Simulation summary

MnNiP in P-62m, #189 by MS2 -> net moment 0.9 μB per atom
AgNiAlF6 in P321 by PBE+U -> largest spin moment on one atom 1.860 μB
cubic CsCdCl3 in Pm-3m, +2% biaxial strain in the (001) plane by GGA-PBEsol -> static permittivity 15
Hf2GeSiO8 in Cmm2, #35 by HSE06@PBE -> theoretical band gap 4.4 eV